DFT results

Cu (Fm-3m), solute Ru on the (111) surface, unreconstructed, with the A step (close-packed, with a square microfacet), on the vicinal (557) surface with terraces 12.4 Å wide, one Ru per 7.6 Å of step, with Ru as an adatom on the terrace, in an fcc hollow by r²SCAN+rVV10 on rescaled PBEsol geometries → magnetic moment on the Ru atom 2.4 μ_B